First-principles data

Within hybrid DFT (HSE06), a Si dangling bond (backed by two Si and one O) near the interface of SiO2 on Si(001) under 1.5% biaxial compression (0.8 Å into the Si from interface 2) (remark: one site in one model; one charge is only metastable; this method failed its lab check) is found to have a defect level (0/-1) above E$_{V}$ of silicon of 1.16 eV, a CTL (0/-1) depth below the Si CBM of -0.21 eV, a (0/-1) charge transition level above the VBM of amorphous SiO$_{2}$ of 5.33 eV and a thermodynamic transition level (0/-1), energy below the conduction band minimum of amorphous SiO$_{2}$ of 2.14 eV.